First-principles data

Mg2TaPt3 (space group P4/mmm); MACE-MPA-0 (machine-learned potential); bulk modulus 150 GPa
HgZnCdSe₃ (mercury zinc cadmium selenide) (space group Cc), +2% [010] uniaxial strain; DFT-HSE06 (remark: without LO-TO splitting); highest Γ-point phonon frequency 200 cm^-1